Calculated properties

When Zr2TcRu (Fm-3m) is calculated with r2SCAN meta-GGA, the r2SCAN electron-phonon resistivity at 300 K in the lowest-resistivity direction is 4.34 μΩ·cm, the ratio of the largest to the smallest principal resistivity calculated with r2SCAN is 1.00, the ρ_ph(77 K) from Ziman's formula with r2SCAN is 0.60 μΩ·cm, the temperature coefficient of resistivity (TCR) due to electron-phonon scattering at 300 K, calculated with r2SCAN is 0.367 % per K, the electron transport lifetime τ_tr at 300 K (Drude model, r2SCAN) is 28.1 fs and the unscreened plasma frequency ω_p from the r²SCAN functional is 6.33 eV.

When C₂O₃Sc₆ (#12) is calculated with r2SCAN meta-GGA, the r2SCAN electron-phonon resistivity at 300 K in the lowest-resistivity direction is 20.18 μΩ·cm, the ratio of the largest to the smallest principal resistivity calculated with r2SCAN is 1.50, the phonon contribution to the electrical resistivity at 77 K (Ziman formula) is 0.98 μΩ·cm, the temperature coefficient of resistivity (TCR) due to electron-phonon scattering at 300 K, calculated with r2SCAN is 0.478 % per K, the electron transport lifetime τ_tr at 300 K (Drude model, r2SCAN) is 18.0 fs and the unscreened plasma frequency ω_p from the r²SCAN functional is 3.42 eV.

We ran r2SCAN meta-GGA on Sr2Ho3Se6 (C2/m) and found that its r2SCAN electron-phonon resistivity at 300 K in the lowest-resistivity direction is 35.02 μΩ·cm.

When WC-type molybdenum monocarbide is calculated with r2SCAN meta-GGA, the r2SCAN electron-phonon resistivity at 300 K in the lowest-resistivity direction is 7.80 μΩ·cm, the ratio of the largest to the smallest principal resistivity calculated with r2SCAN is 1.30, the ρ_ph(77 K) from Ziman's formula with r2SCAN is 0.33 μΩ·cm, the temperature coefficient of resistivity (TCR) due to electron-phonon scattering at 300 K, calculated with r2SCAN is 0.542 % per K, the electron transport lifetime τ_tr at 300 K (Drude model, r2SCAN) is 33.3 fs and the unscreened plasma frequency ω_p from the r²SCAN functional is 4.17 eV.

We ran r2SCAN meta-GGA on HoPtAl intermetallic (#62) and found that its r2SCAN electron-phonon resistivity at 300 K in the lowest-resistivity direction is 25.52 μΩ·cm.

We ran r2SCAN meta-GGA on the zirconium niobium carbide Zr₂NbC₃ (#62) and found that its r2SCAN electron-phonon resistivity at 300 K in the lowest-resistivity direction is 30.16 μΩ·cm.

When N₂O₃Zr₈ (#166) is calculated with r2SCAN meta-GGA, the r2SCAN electron-phonon resistivity at 300 K in the lowest-resistivity direction is 88.55 μΩ·cm, the ratio of the largest to the smallest principal resistivity calculated with r2SCAN is 1.60, the ρ_ph(77 K) from Ziman's formula with r2SCAN is 16.46 μΩ·cm, the relative temperature coefficient of the electron-phonon resistivity, d(ln ρ)/dT, at 300 K is 0.386 % per K, the electron transport lifetime τ_tr at 300 K (Drude model, r2SCAN) is 7.8 fs and the unscreened plasma frequency ω_p from the r²SCAN functional is 2.31 eV.

We ran r2SCAN meta-GGA on the yttrium bismuth telluride Y₃Bi₂Te (#71) and found that its r2SCAN electron-phonon resistivity at 300 K in the lowest-resistivity direction is 22.85 μΩ·cm.